GGA-PBEsol run on CrCs4Te4 (I-42m, no. 121), (110)-oriented surface, t_film = 15.9 Å finished: highest spin moment of any atom = 2.199 μ_B